First-principles data

Calculations on a Ga atom (bonded to 4 O at 1.81 to 1.91 Å) in a-InGaZnO4 (low density, 5.53 g/cc) (quenched sample no. 6, free of defects) with HSE06 on r²SCAN geometries (remark: such values missed their lab check; a learned potential made the glass) yield a nuclear quadrupole coupling constant C_Q of ⁷¹Ga of 15.3 MHz.
Calculations on a Ga atom (bonded to 5 O; 4.00 Å from the defect) at an O vacancy holding one H (charge -1; as H on metal; the missing O was bonded to 3 Ga; nearest metals Ga at 1.6 Å, In at 1.8 Å, Ga at 2.1 Å, Ga at 3.1 Å and Ga at 3.4 Å) in a-In-Ga-O (cation ratio In:Ga = 1:5) with r²SCAN (remark: such values missed their lab check; a learned potential made the glass; metals trap two of the electrons, and in HSE06 such forms are almost never as stable as charge +1; the sign means little, as η is near 1) yield a nuclear quadrupole coupling constant C_Q of ⁷¹Ga of -12.3 MHz and an asymmetry parameter of the nuclear quadrupole interaction of 0.94.
With r²SCAN, we obtain for a Ga atom (neighbours O at 1.82, 1.90, 1.99, 2.00 and 2.01 Å; nearest metal Ga at 2.89 Å; 2.43 Å from the defect) at interstitial H (charge +1; as a hydroxyl; nearest metals Ga at 2.4 Å, Ga at 2.5 Å, Ga at 2.6 Å, Ga at 2.6 Å and Ga at 2.7 Å) in amorphous Ga2O3 (a-Ga2O3) (remark: such values missed their lab check; a learned potential made the glass) a nuclear quadrupole coupling constant C_Q of ⁷¹Ga of -13.5 MHz and an asymmetry parameter of the nuclear quadrupole interaction of 0.41.
With HSE06 on r²SCAN geometries, we obtain for a Ga atom (bonded to 4 O and 1 H; to 5 O without the defect; 2.02 Å from the defect) at an O vacancy holding one H (charge -1; as H on metal; the missing O was bonded to 1 In, 1 Ga and 2 Zn; nearest metals In at 1.7 Å, In at 2.1 Å, Zn at 2.2 Å, Ga at 2.7 Å and Zn at 3.2 Å) in a-InGaZnO (In:Ga:Zn = 1:1:2) (remark: such values missed their lab check; a learned potential made the glass; metals trap two of the electrons, and in HSE06 such forms are almost never as stable as charge +1; includes a lasting rearrangement of the glass) a nuclear quadrupole coupling constant C_Q of ⁷¹Ga of -30.1 MHz.
With r²SCAN with semicore states, we obtain for a Ga atom (bonded to 4 O at 1.83 to 1.87 Å) in amorphous In-Ga-Zn oxide (In:Ga:Zn = 1:3:2) (defect-free, quenched sample 3) (remark: such values missed their lab check; a learned potential made the glass; the sign means little, as η is near 1) a nuclear quadrupole coupling constant C_Q of ⁷¹Ga of -15.6 MHz.
With LAK on r²SCAN geometries, we obtain for a Ga atom (bonded to 4 O; to 5 O without the defect; 2.99 Å from the defect) at an O vacancy holding two H (charge +2; as one H on metal and a hydroxyl; the missing O was bonded to 3 Ga; nearest metals Ga at 1.6 Å, Ga at 2.0 Å, Ga at 2.7 Å, Ga at 3.4 Å and Ga at 3.4 Å) in a-Ga-Zn-O (cation ratio Ga:Zn = 2:1) (remark: such values missed their lab check; a learned potential made the glass; includes a lasting rearrangement of the glass; the sign means little, as η is near 1) a nuclear quadrupole coupling constant C_Q of ⁷¹Ga of -15.8 MHz.
With r²SCAN, we obtain for a Ga atom (bonded to 5 O; 2.15 Å from the defect) at an O vacancy (charge 0; the missing O was bonded to 3 Ga; nearest metals Ga at 1.4 Å, Ga at 1.5 Å, Ga at 2.1 Å, Ga at 3.2 Å and Ga at 3.3 Å) in amorphous Ga-Zn oxide (Ga:Zn = 5:1) (remark: such values missed their lab check; a learned potential made the glass) a nuclear quadrupole coupling constant C_Q of ⁷¹Ga of 19.9 MHz and an asymmetry parameter of the nuclear quadrupole interaction of 0.71.